{"compound": "ordered Si₂.₅Ge₀.₅N₄", "space_group": "Cc, #9", "method": "DFT-PBEsol", "a [Å]": 7.823, "b-axis length [Å]": 13.60, "length of lattice vector c [Å]": 5.689, "mass density [g/cm3]": 3.567, "⟨d_NN⟩ [Å]": 1.739, "lattice angle β of the conventional cell [deg]": 90.61}
{"compound": "SrYAgSe₃", "space_group": "Cmcm, #63", "system": "(100) plane strained biaxially by +1%", "method": "DFT-PBEsol", "calculated minimum direct band gap [eV]": 1.486}
{"compound": "ordered Mg₀.₄Zn₀.₆S₀.₆Te₀.₄", "space_group": "R3m, #160", "method": "vdW-DF3-opt1", "calculated minimum direct band gap [eV]": 0.495}
{"compound": "PtAgF₆", "space_group": "R-3, #148", "system": "P = 4 GPa", "method": "DFT-PBEsol", "atomic volume [Å³/atom]": 12.5}
{"compound": "Mn3CoFe6Ni6", "space_group": "I4mm", "system": "-1.5% uniaxial strain along [001]", "method": "DFT (r2SCAN)", "remark": "doubtful", "atomic volume [Å³/atom]": 11.7}
{"compound": "ordered Cd₀.₃₇₅Hg₀.₂₅Zn₀.₃₇₅S", "space_group": "P3m1, #156", "system": "-1% uniaxial strain parallel to [0001]", "method": "DFT-PBEsol", "calculated minimum direct band gap [eV]": 0.585}
{"compound": "Li2Sn3GeTe6", "space_group": "C2/m", "method": "SOGGA", "density of states N(E) averaged over approximately E_F ± 0.4 eV [states/eV per atom]": 0.363}
{"compound": "PuOs₂Ge₂", "space_group": "I4/mmm, #139", "method": "DFT (LDA)", "atomic volume [Å³/atom]": 17.0}
{"compound": "CuBiO₂", "space_group": "P2₁/m, #11", "method": "rev-vdW-DF2", "average electron effective mass [m₀]": 0.43}
{"compound": "C₂N₂S₂Se", "space_group": "Pnma, #62", "system": "P = 0.5 GPa", "method": "GW (G₀W₀@HSE06)", "calculated energy band gap [eV]": 4.52}
{"compound": "RePt6Zn", "space_group": "P4/mmm", "method": "DFT (r2SCAN)", "atomic volume [Å³/atom]": 15.0}
{"compound": "NbMoTi₂O₈", "space_group": "C222, #21", "system": "(001) plane strained biaxially by -4.5%", "method": "MS2", "net spin moment [μB/atom]": 0.24}